Computed values

Al2Br2Cl6Mn (C2/m, no. 12); r²SCAN+U+rVV10; maximum spin moment within an atomic sphere: 4.50 μ_B
VAl (P21/m); r2SCAN; maximum spin moment within an atomic sphere: 1.74 μ_B
Cu2ZrF8 (I222); r²SCAN+U; maximum spin moment within an atomic sphere: 0.81 μ_B; energy of the most stable non-altermagnetic spin configuration with respect to the most stable altermagnetic one: -1.0 meV per magnetic atom
MnAu6Zn8 (R-3); r2SCAN; maximum spin moment within an atomic sphere: 4.22 μ_B
Ge4La2MnRh3 (P-4m2, no. 115); r2SCAN; maximum spin moment within an atomic sphere: 3.61 μ_B
GaMnNb (Imma, no. 74); r2SCAN; maximum spin moment within an atomic sphere: 3.20 μ_B; energy of the most stable non-altermagnetic spin configuration with respect to the most stable altermagnetic one: -41 meV per magnetic atom
Fe2HfP2 (P21/m, no. 11); r2SCAN; maximum spin moment within an atomic sphere: 0.79 μ_B
FeSnF4 (C2/c); r²SCAN+U; maximum spin moment within an atomic sphere: 3.43 μ_B; energy of the most stable non-altermagnetic spin configuration with respect to the most stable altermagnetic one: -0.4 meV per magnetic atom